First-principles data

Compound  Space group  Case  Theory  Remark  Result
ScAlN2  P4/mmm  +1% biaxial strain in the (110) plane  PBE  -  strain energy 2.507 meV atom⁻¹; average in-plane stress (σ_xx + σ_yy)/2 (tensile > 0) 3.998 GPa
Mn5Pt2Pd3  #10  +3.6% biaxial strain in the (010) plane  SevenNet-0 (machine-learned potential)  -  atomic volume 15.6 Å3/atom
ordered Ta0.5Nb0.5C  #74  -  SevenNet-0 (machine-learned potential)  -  shear sound speed (polycrystalline) 3.497 km s⁻¹; elastic-constant Debye temperature T_D 518.2 K
PbFe2SnO6  #123  -  MACE-MPA-0 (machine-learned potential)  -  frequency of the lowest Γ-point optical mode (negative values denote imaginary frequencies) -186.4 1/cm
AuAg2Cu2In7  #3  -2% biaxial strain in the (001) plane  WC  -  electronic density of states near the Fermi level (within about 0.4 eV) 0.348 states/eV per atom
ordered Zr0.5Ti0.5Si  #26  -  PBEsol  -  formation energy -0.90 eV atom⁻¹
SrBeO2  #63  -  r²SCAN  -  reciprocal of the direction-averaged inverse hole effective mass 1.367 m0
Sn4Se4TeS3  -  2D sheet, on the lattice of Zr4Se4TeS3  PBEsol  -  calculated lowest direct bandgap 0.586 eV
Ga5AlN4P2  #156  -4.5% biaxial strain in the (0001) plane  PBE  -  unit-cell edge length a 3.260 Å; c-axis length 17.49 Å; density 5.092 g cm⁻³; mean NN distance 2.015 Å; shortest Ga–neighbor distance in the first coordination shell 1.964 Å; longest Ga–X distance (X = first-shell neighbor) 2.224 Å
Fe5Pt3Ni2  #123  -3% biaxial strain in the (100) plane  PBEsol  -  calculated energy band gap 0.00 eV
Ba2VRuO6  #123  +2.4% shear strain between [100] and [001]  PBE  doubtful  spin polarization near the Fermi level -3.89 %
Mg2SnSiN4  #82  +3% biaxial strain in the (100) plane  PBEsol  -  strain energy 13.40 meV atom⁻¹; average in-plane stress (σ_xx + σ_yy)/2 (tensile > 0) 5.709 GPa
Mg4SeTe3  P-4m2  +1.5% biaxial strain in the (100) plane  PBEsol  -  frequency of the lowest Γ-point optical mode (negative values denote imaginary frequencies) 42.53 1/cm
HfZrS2Se2  -  2D sheet, +2% biaxial strain in its plane  HSE06@PBE  -  calculated lowest direct bandgap 1.905 eV
NbWO4  P21/c  at 6 GPa  PBEsol  -  electronic density of states near the Fermi level (within about 0.4 eV) 0.899 states/eV per atom
magnesium selenate  #63  -  PBE+U  -  atomic volume 12.8 Å3/atom
Li2AuAgZn2  #187  -  rSCAN  -  electronic density of states near the Fermi level (within about 0.2 eV) 0.311 states/eV per atom
Ga2AlN3  P63mc  -  HSEsol  doubtful: it includes the strain energy of another functional's geometry  relative energy taking the P3m1 atomic ordering with 33% unlike-species pairs as zero 0.091 meV atom⁻¹
Gd2CdP2  #36  -  PBE+U  -  maximum local spin moment 7.000 μ_B
Zn4AlVO8  P2/m  -  MACE-MPA-0 (machine-learned potential)  -  frequency of the lowest Γ-point optical mode (negative values denote imaginary frequencies) -199.7 1/cm
InAgSi2O6  #121  at 4 GPa  SevenNet-l3i5+D3(BJ) (machine-learned potential)  -  atomic volume 9.0 Å3/atom
HfZrNb2O8  #89  -  SevenNet-l3i5 (machine-learned potential)  -  elastic modulus C11 228.9 GPa; elastic modulus C12 192.8 GPa; elastic modulus C13 128.4 GPa; elastic modulus C33 337.2 GPa; elastic modulus C44 -46.66 GPa
Y2Al2GeSi  Amm2  at 4 GPa  PBEsol  -  electronic density of states near the Fermi level (within about 0.2 eV) 0.273 states/eV per atom
Mg3SSe2  #156  -1% uniaxial strain along [11-20]  PBE  -  unit-cell edge length a 4.167 Å; c-axis length 10.24 Å; density 2.857 g cm⁻³; mean NN distance 2.523 Å; shortest Mg–neighbor distance in the first coordination shell 2.464 Å; longest Mg–X distance (X = first-shell neighbor) 2.592 Å